First-principles data

wurtzite ZnO (P63mc), S on O's site next to S on O's site, charge +1, spin 1/2, about Cs symmetry, nucleus: Zn with 3 O at 1.94 to 1.95 Å and 1 S at 2.29 Å, 2.29 Å from the atom with the most spin, mean of 2 alike
functional: r²SCAN on HSE06 geometries
remark: this charge is never the stable one
⁶⁷Zn quadrupolar coupling constant C_Q: 17.1 MHz
net unpaired spin inside the atomic Voronoi polyhedron: 0.004 electrons

the reaction SiClI3* → SiClI2* + I* on Ni/Si-terminated NiSi(010) (axes b < a < c)
functional: harmonic transition-state theory on rev-vdW-DF2
remark: this method missed its lab check on barriers; it probably has a faster way to split; no saddle, as the path falls straight to the products; a reactant or product has no intact minimum
log10 of the reverse rate constant in s⁻¹ at 300 °C, per site at unit coverages: 3.8

heavily silicon-doped GaSb (F-43m, 1.1×10²¹ dopant atoms/cm³ on 6.25% of the antimony sites), periodic array of neutral dopants, at the undoped r2SCAN+rVV10 lattice, no spin-orbit coupling
functional: HSE06 on r²SCAN geometries
remark: not checked against measurements
impurity potential seen by holes 0.32 eV from E_V at a crystal momentum transfer of 0.73 Å⁻¹ (rms matrix element × V_cell): 15 eV Å³

bulk LiF (Fm-3m), etch reaction LiF(s) + CF3COOH(g) → Li(CF3COO)(g) + HF(g)
functional: rev-vdW-DF2//r²SCAN+rVV10
remark: only r2SCAN+rVV10 has a lab check's verdict
ΔE_rxn per atom removed (overall reaction): 2.16 eV

reaction Si(OH)2(NH2)(N(SiH3)2) + H2O2 → Si(OH)2(NH2)(OOH) + SiH3(NHSiH3) in aqueous solution, undissociated molecules at 1 mol/L in pure water, no explicit solvent
functional: r²SCAN-D4/SMD//B3LYP-D4
remark: checked against only a few measurements
ΔG_rxn at 25 °C: -26.3 kJ mol⁻¹

monoclinic HfO2, Nb–S complex (Nb_{Hf}–S_{O}), charge 0, spin 1/2, on the O site with 3 Hf at a mean 2.08 Å, about C1 symmetry, nucleus: Nb with 6 O at 2.09 to 2.23 Å and 1 S at 2.31 Å, part of the defect and with the most spin
functional: HSE06
remark: transition-metal guests' couplings missed their lab check; the orbital term is left out, and may be large
axial part (A∥ − A_iso)/2 of the niobium-93 hyperfine tensor: -90.9 MHz

gaseous MnOCl2, name: dichlorooxomanganese
functional: binary-encounter-Bethe (BEB) theory on G0W0 levels//ωB97X-D3(BJ)
remark: not checked against measurements
total electron ionization cross section at 12 eV: 0.0315 Å²
total electron ionization cross section at 15 eV: 1.15 Å²
total electron ionization cross section at 20 eV: 3.69 Å²
total electron ionization cross section at 30 eV: 7.13 Å²
total electron ionization cross section at 50 eV: 10.2 Å²
total electron ionization cross section at 70 eV: 11.0 Å²

heavily Ti-doped 4H-SiC (P6_3mc) with 2.78% substitution on the C sublattice (1.3×10²¹ cm⁻³), periodic array of neutral dopants, site beside 4 Si (quasi-cubic), at the undoped r2SCAN lattice, site symmetry m, no spin-orbit coupling
functional: HSE06 on r²SCAN geometries
remark: not checked against measurements
calculated centroid of the lowest in-gap impurity band above the VBM: 1.03 eV
calculated bottom of the lowest impurity band in the gap, above the valence band edge: 0.98 eV
calculated E_top − E_VBM of the lowest in-gap impurity band: 1.18 eV
occupancy of the lowest-energy impurity band lying in the gap: 100 %
Ti contribution to the lowest impurity band within the band gap: 44 %
Ti neighbor projection of the lowest in-gap impurity band: 26 %